Computed values

GeI$_8$Sn$_3$ (R$\bar{3}$m, no. 166) | LDA | orientationally averaged effective hole mass (harmonic average) 0.904 mₑ | isotropic shear modulus μ (Hill approximation) 7.94 GPa | modulus of elasticity (Hill average) 20.63 GPa | elastic stiffness constant C$_{11}$ 34.29 GPa | elastic stiffness constant C$_{12}$ 12.45 GPa | elastic stiffness constant C$_{13}$ 10.30 GPa
Ge$_4$ScV (F222, no. 22), (110) slab, t$_{film}$ = 6.5 Å | GGA-PBEsol | N(E) within ~0.2 eV of E$_F$ 0.589 states/eV per atom